Simulation summary

PBEsol run on molybdenum oxide (MoO3) in #1, neutral missing O atom (site 9 of 12), molybdenum-rich, 32 atoms/cell finished: energy of formation = 0.84 eV
HSE06 run on VPd3 in Pm-3m, (111) surface, 4.4 Å film finished: electron work function = 4.76 eV
SevenNet-l3i5 (machine-learned potential) run on NiZnAl4 in I41/amd, (110) surface, 6.1 Å film finished: surface energy γ = 1.11 J/m2
r2SCAN+SOC run on La1 N1 Ru2 Si2 in #139, (1 0 0) surface plane, 4.1 Å thick film finished: electron work function = 4.21 eV
vdW-DF2 run on La3Ag2Zn intermetallic in #123, (1 1 0) surface plane, 7.9 Å thick film finished: average DOS within approximately ±0.2 eV of the Fermi level = 1.231 states/eV per atom
HSE06 run on As6 Bi1 K3 Se12 in #147, neutral missing As atom, 44-site supercell, all Δμ = 0 relative to the elemental phases (remark: doubtful: it includes the strain energy of another functional's geometry) finished: energy of formation = 1.58 eV
r2SCAN run on Ni2AuCu in I-4m2, (100) surface, 3.7 Å film (remark: doubtful) finished: surface energy γ = 1.73 J/m2
SG4 run on Bi1 Ge2 O7 Sb1 in #5 finished: CBM effective mass = 0.49 m_e
r2SCAN run on V3W intermetallic in #225, (1 1 0) surface plane, 4.3 Å thick film finished: average nearest-neighbor distance ⟨d_NN⟩ = 2.435 Å, film thickness t from the outermost nuclear positions = 1.952 Å, shortest interatomic contact = 2.427 Å
HISS run on gadolinium cobalt boride (GdCo2B2) in #139 finished: average DOS within approximately ±0.2 eV of the Fermi level = 0.209 states/eV per atom, spin polarisation in the vicinity of the Fermi level = 12.71 %, highest spin magnetic moment among all atomic sites = 7.102 μB
PBEsol+D3(BJ) run on Ca1 Cl2 Cs2 I2 in #139, (1 0 0) surface plane, 13.5 Å thick film finished: CBM depth below vacuum = 0.91 eV
r2SCAN run on Hf2ZrCN2 in C2/m finished: lattice parameter a = 5.611 Å, b-axis length = 9.750 Å, lattice constant c = 3.240 Å
LDA run on Cu2Sb2Se5 in C2/m finished: average DOS within approximately ±0.2 eV of the Fermi level = 0.555 states/eV per atom
LDA run on hafnium aluminum carbide (Hf4AlC3) in #194, N-on-C substitution (site 1 of 2), with 16.7% nitrogen finished: average DOS within approximately ±0.4 eV of the Fermi level = 0.295 states/eV per atom
HSEsol+SOC run on lead tin selenide (PbSn5Se6) in #12, (0 1 0) surface plane, 12.7 Å thick film finished: computed E_g (direct) = 0.919 eV
HSEsol run on C2 In1 Nb4 Se1 in #187, (11-20) surface plane, 4.8 Å thick film finished: electron work function = 3.95 eV